crystal, case, functional, remark, result
wurtzite AlN, "migration of the sodium interstitial, q = +1", hybrid DFT (HSE06), "r2SCAN's barrier changed by +0.40 eV from the smaller supercell to the larger, so it may not be converged in the cell's size", migration barrier within the (0 0 1) plane 1.34 eV
krauskopfite (BaSi2O4(OH)2·2H2O), "(100) face, terminated by H (out of OH) over a half-occupied layer of O2H2, H, O (out of OH) and O", DFT (r2SCAN), -, surface energy per unit area 0.36 J m⁻²